Calculated properties

crystal, case, functional, remark, "E_B^F(Hf 4f, solid) − E_B^V(Hf 4f, HfF4 gas) [eV]"
Mo(110)/monoclinic HfO2(010)/Mo(110) with an excess of 5.6 O atoms nm⁻², Hf atom (bonded to 6 O at 2.05 to 2.26 Å and 1 N at 2.09 Å; bonded to the added N; 3.2 Å into the monoclinic HfO2(010) from the electrode's outer plane) at N on O's site (1.7 Å into the monoclinic HfO2(010) from the electrode's outer plane) in a stack, r2SCAN ΔSCF, atoms' shifts narrowly missed their lab check; one small model of the interface; the oxide's binding energies are probably too high, -9.17
monoclinic HfO2(010) between Pt(111) electrodes, Hf atom (bonded to 5 O at 1.98 to 2.24 Å and 2 Pt at 3.03 to 3.06 Å; 3.6 Å from the defect's centre; 3.0 Å into the monoclinic HfO2(010) from the electrode's outer plane) at C on O's site (1.3 Å outside the electrode's outer plane) in a stack, PBEsol ΔSCF on r2SCAN geometries, atoms' shifts narrowly missed their lab check; one small model of the interface; atoms move off their sites; the oxide's binding energies are probably too high, -8.97